Computed values

Task: estimate the DFT-r2SCAN result for Y₂Cu₈Al₃Ga [P-4m2].
Answer: crystal density 6.754 g/cm3, average nearest-neighbor distance ⟨dNN⟩ 2.502 angstrom, unit cell dimension a 6.361 angstrom, lattice parameter c 5.085 angstrom, Al–neighbour distance averaged over the 10 closest atoms 2.616 angstrom and Ga–neighbour distance averaged over the 10 closest atoms 2.630 angstrom

Task: estimate the DFT-PBEsol result for CsRbK₂Sr₄Bi₄ [I4mm].
Answer: direction-averaged hole mass mh (harmonic mean) 0.710 m_0 and mixing energy relative to RbKSr₂Bi₂ and CsKSr₂Bi₂ in the P4mm structure 0.102 meV per atom

Task: estimate the DFT-PBEsol result for substitutional Ta on the Ti site in TiNbAlC [P-3m1] (substituted fraction x = 1/8).
Answer: density of electronic states g(E) within roughly 0.4 eV on either side of the Fermi level 0.333 states/eV per atom

Task: estimate the r2SCAN+SOC result for a neutral Al-on-Cu antisite (6-fold site) in LuCuAl [P31m] (27-atom cell, from the pure elements) (remark: doubtful).
Answer: formation enthalpy 0.53 eV

Q: What does DFT (LDA) give for AgCd₂GaO₄(100) surface [I-42m] (film thickness 10.2 Å)?
A: The conduction band minimum below the vacuum level is 6.54 eV.

Task: estimate the mBEEF result for Nb₆FeSn₂ [P31m].
Answer: density of electronic states g(E) within roughly 0.4 eV on either side of the Fermi level 0.735 states/eV per atom

Q: What does EAM (force field) give for Pt₃Pd₂Cu [P-3m1]?
A: The wavenumber of the lowest-lying optical phonon at the Brillouin zone centre (negative if imaginary) is 39.97 cm-1.

Q: What does rVV10 give for an isolated sheet of PbMnBr₄ [P2/m] (3 ML)?
A: The energy of cleavage is 0.26 J m⁻².